rhombohedral Ir3InB (No. 166), In-site Tl (Tl_In), sublattice concentration 1/7 | GAM (remark: doubtful: it includes the strain energy of another functional's geometry) | substitutional energy: 1.66 eV
rhombohedral ordered Ta0.5Nb0.5 (No. 166) | r2SCAN+SOC | DOS within ~0.4 eV of EF: 0.871 states/eV per atom | mixing energy relative to Nb and Ta in the Fd-3m structure: -28.65 meV per atom
trigonal HfZr2C3 (No. 164), (10-10)-oriented surface, thickness t = 5.7 Å | WC (remark: doubtful: it includes the strain energy of another functional's geometry) | surface energy γ: 3.96 J/m²
trigonal Cd5ZnSTe5 (No. 156), neutral S on the Te site (S_Te) (site 2 of 5), cell size N_atoms = 36 | WC | theoretical E_gap (HOMO-LUMO): 0.080 eV
Pt2Ag3, (110) film, about 9 Å thick ({210} on the underlying cubic axes) | N12 | DOS within ~0.2 eV of EF: 0.572 states/eV per atom
monoclinic ScIn2GaO6 (No. 8), neutral In monovacancy (V_In) (site 2 of 2), cell size N_atoms = 30 | HSE | theoretical E_gap (HOMO-LUMO): 1.239 eV | total spin magnetic moment of the cell: 3 μ_B | largest local magnetic moment (spin contribution): 0.750 μ_B
monoclinic BiAs5Sb2Se4Te8 (No. 6) | HSE06+D3 | average distance from Bi to its 6 nearest neighbors: 3.101 angstrom | average distance from As to its 6 nearest neighbors: 2.902 angstrom
trigonal Sc3Ru2Pt (No. 164), neutral Ru on the Sc site (Ru_Sc) (next to 4 Pt and 4 Ru), supercell size: 36 atoms, reference: pure elements | HSE (remark: doubtful: it includes the strain energy of another functional's geometry) | formation enthalpy: 3.37 eV
tetragonal Sr2Rh4PdSb3 (No. 115), neutral Sb monovacancy (V_Sb) (4-fold site), supercell size: 30 atoms, reference: pure elements | GGA-PBEsol | formation enthalpy: 3.02 eV
langasite-type Ca3Al3Si2NbO14, Al-site Pb (Pb_Al), sublattice concentration 1/6 | r²SCAN (remark: doubtful) | theoretical widest band gap in the vicinity of the Fermi level: 1.905 eV
MgPb2SSe2 (Imm2), (010) surface, 11.8 Å film | DFT-LDA | ionisation energy: 4.52 eV
trigonal Ti3VC2Sb2 (No. 156) | r²SCAN | theoretical electronic band gap: 0.00 eV